compound, space group, case, functional, result
Tm(OH)2Cl, P2_1/m, temp. 300 K, r2SCAN+rVV10, percent 4-phonon contribution to τ⁻¹ of heat-carrying phonons 8; percentage of κ_lat carried by phonon coherences 3
Ga2TiO5, C2/c, temp. 300 K, DFT-r2SCAN, percent 4-phonon contribution to τ⁻¹ of heat-carrying phonons 24; percentage of κ_lat carried by phonon coherences 33
Sr5O(PO4)3, P63/m, at 300 K, DFT-r2SCAN, percent 4-phonon contribution to τ⁻¹ of heat-carrying phonons 10; percentage of κ_lat carried by phonon coherences 36
Li3VO4, Pmn21, at 600 K, DFT-r2SCAN, percent 4-phonon contribution to τ⁻¹ of heat-carrying phonons 17
KV(SO4)2, C2/m, temp. 300 K, r2SCAN+U, percent 4-phonon contribution to τ⁻¹ of heat-carrying phonons 14; percentage of κ_lat carried by phonon coherences 15
NaBO2, R-3c, temp. 300 K, DFT-r2SCAN, percent 4-phonon contribution to τ⁻¹ of heat-carrying phonons 13
BaCO3, R3m, temp. 300 K, DFT-r2SCAN, percent 4-phonon contribution to τ⁻¹ of heat-carrying phonons 11; percentage of κ_lat carried by phonon coherences 3
Cu2SO4, C2/c, temp. 300 K, DFT-r2SCAN, percent 4-phonon contribution to τ⁻¹ of heat-carrying phonons 19; percentage of κ_lat carried by phonon coherences 21
SrMg(CO3)2, R-3, at 300 K, DFT-r2SCAN, percent 4-phonon contribution to τ⁻¹ of heat-carrying phonons 16; percentage of κ_lat carried by phonon coherences 13
double perovskite Sr2MgWO6, I4/m, temp. 300 K, DFT-r2SCAN, percent 4-phonon contribution to τ⁻¹ of heat-carrying phonons 16; percentage of κ_lat carried by phonon coherences 25
CaCoSi4O10, Ccce, temp. 300 K, r2SCAN+U, percent 4-phonon contribution to τ⁻¹ of heat-carrying phonons 15; percentage of κ_lat carried by phonon coherences 46
K2CdCr2O8·2H2O, P-1, temp. 300 K, DFT-r2SCAN, percent 4-phonon contribution to τ⁻¹ of heat-carrying phonons 13; percentage of κ_lat carried by phonon coherences 22
shortite Na2Ca2(CO3)3, -, temp. 300 K, DFT-r2SCAN, percent 4-phonon contribution to τ⁻¹ of heat-carrying phonons 13; percentage of κ_lat carried by phonon coherences 24
rutile MnO2, -, temp. 300 K, r2SCAN+U, percent 4-phonon contribution to τ⁻¹ of heat-carrying phonons 4
Ca3PI3, I4_132, temp. 300 K, r2SCAN+rVV10, percent 4-phonon contribution to τ⁻¹ of heat-carrying phonons 6; percentage of κ_lat carried by phonon coherences 12
In2(HPO3)3, P6_3/m, temp. 300 K, DFT-r2SCAN, percent 4-phonon contribution to τ⁻¹ of heat-carrying phonons 12; percentage of κ_lat carried by phonon coherences 10